{"compound": "Hf3FeGe3", "space_group": "#12", "method": "r2SCAN meta-GGA", "volume [Å³ per atom]": 17.1}
{"compound": "(NH4)2OsBr6", "space_group": "I4/mmm", "method": "r²SCAN+rVV10", "energy above hull [meV/atom]": 0.0, "cohesive energy [eV/atom]": 3.19, "density [g/cm³]": 4.33, "formation energy with spin-orbit coupling [eV/atom]": -0.501}
{"compound": "Hf2WAu", "space_group": "#123", "method": "r2SCAN meta-GGA", "volume [Å³ per atom]": 18.8}
{"compound": "Zr2MnIr", "space_group": "#123", "method": "r2SCAN meta-GGA", "absorption of a small sphere in water (400 to 700 nm) [μm²/μm³]": 15, "absorption of a small sphere in water (700 to 1350 nm) [μm²/μm³]": 4.1}
{"compound": "YTi6Sn4", "space_group": "#166", "method": "r2SCAN meta-GGA", "electrons per atom (filled shells, Y 4d)": 2.3, "band centre from the Fermi level (filled shells, Y 4d) [eV]": -2.12, "electrons per atom (filled shells, Ti 3d)": 2.9, "band centre from the Fermi level (filled shells, Ti 3d) [eV]": -1.50, "electrons per atom (filled shells, Sn 5s)": 1.4, "band centre from the Fermi level (filled shells, Sn 5s) [eV]": -7.95}
{"compound": "AgIrTe4", "space_group": "#10", "method": "r²SCAN+rVV10", "formation energy [eV per atom]": -0.18}
{"compound": "Rb3OsO5", "space_group": "#63", "method": "r2SCAN meta-GGA", "hole mass (along a) [m_e]": 18, "hole mass (along c) [m_e]": 20}
{"compound": "Ba3Gd(BO3)3", "space_group": "R-3", "method": "r2SCAN meta-GGA", "energy above hull [meV/atom]": 0.0, "cohesive energy [eV/atom]": 6.53, "density [g/cm³]": 5.31}
{"compound": "Ca3Ga2Ge3", "space_group": "Cmcm", "method": "r2SCAN meta-GGA", "electrons per atom (filled shells, Ge 4p)": 3.3, "band centre from the Fermi level (filled shells, Ge 4p) [eV]": -2.78}
{"compound": "La2GaGe2", "space_group": "#12", "method": "r2SCAN meta-GGA", "states at the Fermi level [per eV per atom]": 0.25}
{"compound": "Cr4Al13Si4", "space_group": "#216", "method": "r2SCAN meta-GGA", "formation energy [eV per atom]": -0.12}
{"compound": "BaCu4As2", "space_group": "Cmmm", "method": "HSE06 hybrid DFT", "theoretical band gap [eV]": 0.00}
{"compound": "CaPtRhO6", "space_group": "#163", "method": "HSE06 hybrid DFT", "theoretical least direct gap [eV]": 0.49}
{"compound": "La2Ag4Ga3Al", "space_group": "#115", "method": "r2SCAN meta-GGA", "remark": "metallic, and in good metals electrons carry most of the heat", "bulk over shear modulus": 2.97, "longitudinal sound speed [km/s]": 4.03, "transverse sound speed [km/s]": 1.94, "mean sound speed [km/s]": 2.18, "Debye temperature [K]": 235, "minimum lattice thermal conductivity [W/(m K)]": 0.58}
{"compound": "MnAlP", "space_group": "#62", "method": "r2SCAN meta-GGA", "absorption of a small sphere in water (400 to 700 nm) [μm²/μm³]": 9.8, "absorption of a small sphere in water (700 to 1350 nm) [μm²/μm³]": 3.5}
{"compound": "normal spinel MnGa2O4", "method": "r²SCAN+U", "bulk over shear modulus": 2.66, "longitudinal sound speed [km/s]": 7.00, "transverse sound speed [km/s]": 3.50, "mean sound speed [km/s]": 3.93, "Debye temperature [K]": 529, "minimum lattice thermal conductivity [W/(m K)]": 1.6}